DFT results

| Formula | Symmetry | Case | Functional | Result |
|---|---|---|---|---|
| AuPSr2 | R3m | - | PBEsol on HSE06 bands + spin-orbit coupling | directionally averaged electron mobility at room temperature 113.5 cm2/V·s; in-plane (basal) electron mobility at room temperature 127.1 cm2/V·s; c-axis component of the electron mobility tensor at room temperature 86.44 cm2/V·s |
| Ca2PbSeSrTe3 | Pm | - | r2SCAN-L | volume 33 Å³ per atom |
| C2Ge3Pb | P3m1 | at 5 GPa | WC | volume 17 Å³ per atom |
| Ge2MgS2Te | P3m1 | - | r²SCAN | frequency of the lowest Γ-point optical mode (negative values denote imaginary frequencies) 51.95 cm-1 |
| Ag2Ba2F2SeTe | P4mm | +3% biaxial strain in the (100) plane, other dimensions held | r2SCAN+D3(BJ)-ATM | E(ε) − E(0) 14.40 meV/atom; average in-plane stress (σ_xx + σ_yy)/2 (tensile > 0) 3.060 GPa |
| Hf2AlC MAX phase | P63/mmc | - | optB88-vdW | calculated band gap 0.0 eV |
| MgCdZn2O4 | P-42m | - | PET-MAD-S 1.6+D3(BJ) (machine-learned potential) | G_Hill 32.42 GPa; VRH Young's modulus 89.92 GPa; C11 154.7 GPa; C12 123.0 GPa; C13 122.3 GPa; C33 148.2 GPa |
| LiYSe2 | P-3m1 | - | PET-OMAD-S+D3(BJ) (machine-learned potential) | E_f -1.7 eV/atom |
| AuIn5Sc | P4/mmm | - | BEEF-vdW | E_f -0.1 eV/atom |
| AgAuPd2Si4Sr2 | C222 | - | HSE06 | bulk modulus K 95 GPa |
| Ba3SrAu2O4Br2 | Cm | - | r²SCAN | calculated density 5.929 g/cm³; average nearest-neighbor distance ⟨d_NN⟩ 2.395 angstrom; lattice parameter a 19.98 angstrom; b-axis length 4.264 angstrom; c 7.405 angstrom; β (conventional cell) 97.18 degrees |
| Cu2MgSeSiTe3 | Cm | +0.75% biaxial strain in the (001) plane | PBEsol | volume 26 Å³ per atom |